RbNdS2 (space group R-3m, no. 166); r2SCAN+rVV10; modulus of elasticity in shear: 27.4 GPa; Young modulus: 68.3 GPa; lateral contraction ratio ν: 0.25; volumetric mass density: 4.20 g cm⁻³; bulk modulus (K): 44.9 GPa; Ranganathan–Ostoja-Starzewski anisotropy index: 0.62